Calculated properties

GGA-PBEsol run on fluorite PuO2, P incorporated on the O sublattice, 3.12% P doping (remark: doubtful) finished: density of states within about 0.4 eV of the Fermi level = 1.183 states/eV per atom, spin polarisation near the Fermi level = 99.95 %
HSE run on Ta2MoSi2C5 in P3m1, Nb incorporated on the Ta sublattice (site 1 of 2), 25% Nb doping finished: density of states within about 0.4 eV of the Fermi level = 0.328 states/eV per atom
GGA-PBEsol run on TaMnIr2 in P4/mmm, neutral Mn vacancy defect, supercell size: 32 atoms finished: density of states within about 0.4 eV of the Fermi level = 0.775 states/eV per atom, spin polarisation near the Fermi level = -26.84 %, net spin moment of the cell = 12.92 μB, largest spin moment on one atom = 2.297 μB
GGA-PBEsol run on Ca2PtNi3 in R-3m, Ti incorporated on the Ca sublattice, 1/8 substitution finished: density of states within about 0.4 eV of the Fermi level = 0.826 states/eV per atom
LDA (VWN) run on Pt6Pd2Cu in P-6m2 finished: density of states within about 0.4 eV of the Fermi level = 1.328 states/eV per atom
r²SCAN run on Mg3Y3PtCuAl in P3, neutral antisite Al on the Mg sublattice, supercell size: 27 atoms finished: density of states within about 0.4 eV of the Fermi level = 0.606 states/eV per atom
r²SCAN run on PtPd2Au in C2/m, Li incorporated on the Au sublattice, 1/9 substitution finished: density of states within about 0.4 eV of the Fermi level = 1.173 states/eV per atom
HSE12s run on TaMo in I4/mmm, Nb incorporated on the Ta sublattice (8-fold site), 1/16 substitution finished: density of states within about 0.4 eV of the Fermi level = 0.560 states/eV per atom
GGA-PBEsol run on Mn2Ni3Ge in R-3m, neutral interstitial O, supercell size: 24 atoms finished: density of states within about 0.4 eV of the Fermi level = 0.707 states/eV per atom, spin polarisation near the Fermi level = -17.84 %, net spin moment of the cell = 31.63 μB, largest spin moment on one atom = 3.579 μB
HSE run on Ca4AgPd3Zn2 in C2 finished: density of states within about 0.4 eV of the Fermi level = 0.379 states/eV per atom, energy of mixing from Ca2Pd2Zn and Ca2Ag2Zn in the Immm structure = 4.059 meV/atom
GGA-PBEsol run on ScHfZr6 in Amm2, neutral Hf vacancy, 32-atom cell finished: density of states within about 0.4 eV of the Fermi level = 1.115 states/eV per atom
LDA run on rock-salt InAs in Fm-3m finished: density of states within about 0.4 eV of the Fermi level = 0.559 states/eV per atom